[GGA-PBE] BaHg in Pm-3m, Cd dopant on a Hg site, site fraction 1/16: length of lattice vector a = 4.212 Å, doped-site bond distance d_avg, averaged over the 8 nearest neighbours = 3.672 Å, volume change per atom = 0.182 %
[GGA-PBEsol] TaNb2MoAl12 in Pmmm, neutral Al vacancy (site 6 of 6), 32-atom cell, from the pure elements: formation energy E_f = 2.19 eV
[r²SCAN] Al₅GaSb₆ in Cm, (010) surface, d_slab = 19.8 Å: EA = 4.06 eV
[GGA-PBE] Cs₂PdI₂F₄ in C2/m, (100) surface, d_slab = 4.4 Å: nearest-neighbor distance averaged over all atoms = 2.362 Å, slab thickness between the outermost nuclei = 2.690 Å, shortest interatomic distance = 1.979 Å
[HSE06@PBE] ordered In₀.₂₅Ga₀.₇₅Se in Cm: computed E_gap = 1.22 eV
[GGA-PBEsol] KCuH3 in I4/mcm, Ba substituting for K, 1 in 8 (remark: doubtful): substitutional energy = -1.67 eV
[HSE06@PBE] YSi2NbO8 in I-4: computed max. energy gap near E_F = 4.802 eV, computed E_LUMO − E_HOMO = 4.802 eV
[r²SCAN] ThAg₂ in P6/mmm, (11-20) surface, d_slab = 9.6 Å: surface energy = 1.37 J m-2